Calculations on triclinic PbTiCaO5 (space group P-1) with DFT-PBEsol yield a Pb–neighbour distance averaged over the 4 closest atoms of 2.110 angstrom.